Simulation summary

According to DD-RSH-CAM, interstitial Cr in Al8SbAs7 (space group F-43m) (an ordered alloy) has a shortest Cr–Al separation, defect charge +2 of 2.70 Å and a shortest Cr–As separation, defect charge +1 of 2.56 Å.